DFT results

Formula; Functional; Strong-absorption onset (α = 10 μm⁻¹) [eV]; 589 nm reflectivity [%]; RI at 589 nm; Extinction coefficient at 589 nm; RI at 193 nm; Extinction coefficient at 193 nm
2H delafossite YCuO2; TASK; 3.759; 12.31; 2.081; 0.000; 1.802; 0.321